Computed values

AuCs4ICl2 [I4/mmm] | r2SCAN+rVV10 | formation energy: -1.6 eV/atom
In2Mg3I8 [C2/m] | r2SCAN+rVV10 | formation energy: -0.9 eV/atom